Sn8Ge7Si (space group P1), Pb substituting for Sn (site 3 of 8), 1 in 16; LDA; density of states within about 0.4 eV of the Fermi energy: 0.106 states/eV per atom
Au2CuSn3 (space group P21/m); optPBE-vdW; density of states within about 0.4 eV of the Fermi energy: 0.360 states/eV per atom
WPd12 (space group Im-3), Zn substituting for Pd, 1 in 24; GGA-PBEsol; density of states within about 0.4 eV of the Fermi energy: 0.965 states/eV per atom
PdAl2 (space group Fm-3m, No. 225), Ag dopant on a Pd site, 1 in 8; HISS; density of states within about 0.4 eV of the Fermi energy: 0.320 states/eV per atom
NiAs-type AlAs, Nb dopant on an Al site, 1 in 36; r²SCAN (remark: doubtful); density of states within about 0.4 eV of the Fermi energy: 0.196 states/eV per atom
LaY3Te4 (space group Cmmm, No. 65), neutral La vacancy, 32-atom cell; GGA-PBEsol; density of states within about 0.4 eV of the Fermi energy: 0.552 states/eV per atom
HfTiAl4 (space group F-43m, No. 216), Ga dopant on an Al site, 1 in 32; HSE06; density of states within about 0.4 eV of the Fermi energy: 0.250 states/eV per atom
Ni5Ga2Sb (space group I4/mmm, No. 139), neutral Sb vacancy, 32-atom cell; HISS; density of states within about 0.4 eV of the Fermi energy: 0.344 states/eV per atom